Simulation summary

DFT-r2SCAN run on andalusite-type Al2GeO5 (remark: has imaginary modes; without LO-TO splitting) finished: highest optical phonon frequency at Γ = 1005 cm⁻¹
DFT-r2SCAN run on Sr2InRh3O8 (#160), at 600 K finished: median heat-carrier speed in the least thermally conductive direction = 2.8 km/s, κ-weighted median phonon lifetime for transport along the least conductive direction = 2.4 ps
DFT-r2SCAN run on TmNiSb (F-43m) finished: mass-specific isochoric heat capacity at 298 K = 0.205 kJ/(kg K)
DFT-r2SCAN run on Na4MgGe2Se6 (#5) finished: refractive index n for polarisation along θ = 14° from z, φ = 0° from x = 2.181, refractive index n for polarisation along θ = 76° from z, φ = 180° from x = 2.255, refractive index for light polarized along the b axis = 2.328
r2SCAN+U run on Nd2NiMnO6 (P21/c), at 600 K finished: frequency at 50% cumulative lattice thermal conductivity = 56 cm⁻¹, frequency at 90% cumulative lattice thermal conductivity = 205 cm⁻¹
r2SCAN and r2SCAN+rVV10 run on Ti2Se9 (#2) finished: ε_s = 15.8
HSE06 + spin-orbit coupling run on SrGe4O9 (#150), n-type conduction finished: Seebeck coefficient at 600 K and a carrier concentration of 1e+18 cm⁻³ = -459 μV K⁻¹, Seebeck coefficient at 600 K and a carrier concentration of 1e+19 cm⁻³ = -265 μV K⁻¹, Seebeck coefficient at 600 K and a carrier concentration of 1e+20 cm⁻³ = -100 μV K⁻¹
DFT-r2SCAN run on La6Al2GeS14 (#143) finished: E_form = -2.02 eV per atom
r2SCAN+rVV10 run on LaScTe3 (#62) finished: F_vib(50 K) = 20 meV/atom, F_vib(100 K) = 13 meV/atom, F_vib(200 K) = -15 meV/atom, F_vib(298 K) = -55 meV/atom, F_vib(600 K) = -220 meV/atom, F_vib(1000 K) = -500 meV/atom
r2SCAN + spin-orbit coupling run on KTbGeS4 (#4), n-type conduction finished: Seebeck coefficient at room temperature and a carrier concentration of 1e+18 cm⁻³ = -601 μV K⁻¹, Seebeck coefficient at room temperature and a carrier concentration of 1e+19 cm⁻³ = -404 μV K⁻¹, Seebeck coefficient at room temperature and a carrier concentration of 1e+20 cm⁻³ = -215 μV K⁻¹, Seebeck coefficient at room temperature and a carrier concentration of 1e+21 cm⁻³ = -62 μV K⁻¹
HSE06 + spin-orbit coupling run on LaSbF8 (#11), hole transport (remark: The holes are so heavy that they may hop rather than move in bands, which the calculation assumes) finished: Seebeck coefficient at room temperature and a carrier concentration of 1e+18 cm⁻³ = 801 μV K⁻¹, Seebeck coefficient at room temperature and a carrier concentration of 1e+19 cm⁻³ = 603 μV K⁻¹, Seebeck coefficient at room temperature and a carrier concentration of 1e+20 cm⁻³ = 404 μV K⁻¹, Seebeck coefficient at room temperature and a carrier concentration of 1e+21 cm⁻³ = 205 μV K⁻¹
DFT-r2SCAN run on CuInS2 (#33), at 300 K finished: frequency at 50% cumulative lattice thermal conductivity for 100 nm grains = 49 cm⁻¹, frequency at 90% cumulative lattice thermal conductivity for 100 nm grains = 97 cm⁻¹
r2SCAN+U run on MnGa2WO8 (Cmmm) (remark: without LO-TO splitting) finished: highest optical phonon frequency at Γ = 874 cm⁻¹
DFT-r2SCAN run on Al3O3N (#62) finished: rms displacement of Al along the a axis at 298 K = 0.054 angstrom, Al rms displacement from equilibrium along b, ⟨u_b²⟩^(1/2), at 298 K = 0.055 angstrom, root-mean-square displacement of aluminum along the c axis at 298 K = 0.055 angstrom, rms displacement of O along the a axis at 298 K = 0.059 angstrom, O rms displacement from equilibrium along b, ⟨u_b²⟩^(1/2), at 298 K = 0.058 angstrom, root-mean-square displacement of oxygen along the c axis at 298 K = 0.059 angstrom
r2SCAN+U run on CoAuO2 (#194) (remark: without LO-TO splitting) finished: highest optical phonon frequency at Γ = 686 cm⁻¹
HSE06 + spin-orbit coupling run on Mg2Pt3O8 (#12), n-type conduction finished: (S²σ/τ)_max at room temperature = 26 ×10¹⁰ W/(m K² s), (S²σ/τ)_max at T = 600 K = 43 ×10¹⁰ W/(m K² s), (S²σ/τ)_max at T = 900 K = 47 ×10¹⁰ W/(m K² s)